Calculated properties

4-atom Ta cluster on bare β-Si<sub>3</sub>N<sub>4</sub>(0001), adsorption only, no surface reaction
functional: r2SCAN+rVV10
remark: this method missed its lab check; an atom lies within the surface; rests on an intact structure that is metastable against reacting with the surface; the surface is metastable, as it has a lower form
energy of the heaped or upright form less the flat-lying form: -0.40 eV